With GGA-PBEsol, we obtain for Rb$_2$Pt (space group Fm$\bar{3}$m, cubic) a static relative permittivity of 8.5. With r2SCAN meta-GGA, we obtain for RbCsAg$_2$Au$_2$P$_2$ (space group C2, monoclinic) (remark: doubtful) a static relative permittivity of 13.3. Calculations on CsBeBrCl2 (space group Cc) (-1.2% uniaxial strain along [100]) with r2SCAN meta-GGA yield a static relative permittivity of 5.3. Calculations on LaLuCu$_2$O$_2$Se$_2$ (space group P4mm, tetragonal) (biaxial ε$_∥$ = +2%, (100) plane) with r2SCAN+D4 yield a static relative permittivity of 23.0. In the lab, BaO (Fm-3m) shows a static permittivity of 34 (298 K). Calculations on BaO (space group F$\bar{4}$3m, cubic) with r2SCAN meta-GGA yield a static relative permittivity of 9.2. Calculations on Ba$_2$Sr$_2$SbBr$_5$ (space group Immm, orthorhombic) with r2SCAN+D3(BJ)-ATM yield a static relative permittivity of 8.2. With r2SCAN meta-GGA, we obtain for Mg3Hf2TiIr3Al3 (space group Imm2) a static relative permittivity of 34.5. With GGA-PBEsol, we obtain for ordered MgS$_{0.8}$Te$_{0.2}$ (space group I$\bar{4}$m2, tetragonal) a static relative permittivity of 7.2. Calculations on Al5PSb4 (space group I-4) with GGA-PBEsol yield a static relative permittivity of 13.0. Calculations on Ti$_2$PtNiGe$_2$ (space group R3m, rhombohedral) (+2% [0001] uniaxial strain, lateral dimensions fixed) with GGA-PBEsol (remark: doubtful) yield a static relative permittivity of 27.3. Calculations on Rb$_2$MgThSe$_4$ (space group P2/m, monoclinic) with r2SCAN meta-GGA yield a static relative permittivity of 12.7. With r2SCAN+D3(BJ), we obtain for Au₃Rb₂KCs₃I₃ (space group Cm, No. 8) a static relative permittivity of 5.3.